Formula & Space group & Case & Method & Remark & Result \\
\hline
a-In–Ga–Zn–O with cation ratio In:Ga:Zn = 2:1:3 & - & O atom (bonded to 2 In and 2 Zn; 3.30 Å from the defect) at interstitial H (charge +1; as a hydroxyl; nearest metals Ga at 2.5 Å, In at 2.5 Å, Ga at 2.8 Å, Zn at 2.9 Å and In at 2.9 Å) & r2SCAN & not checked against measurements; a learned potential made the glass; without the cell's charged background, about 0.2 eV higher per unit of positive charge; with the core hole its sign may differ & initial-state chemical shift of the O 1s binding energy from its mean in the defect-free film -0.04 eV; initial-state chemical shift of the O 1s XPS binding energy from the same atom's defect-free value 0.41 eV \\
HfO$_{2}$ & Pca2$_{1}$ & carbon-for-oxygen substitution complexed with a fluorine-for-oxygen substitution (CO–FO), charge +2, spin 1/2, on the O site with 3 Hf at a mean 2.10 Å and the O site with 3 Hf at a mean 2.10 Å, about C1 symmetry, nucleus: O with 4 Hf at 2.12 to 2.23 Å, 4.61 Å from the atom with the most spin & HSE06 & the electron may be partly the host's own & p-projected spin magnetization within the atom's PAW sphere 0.007 electrons \\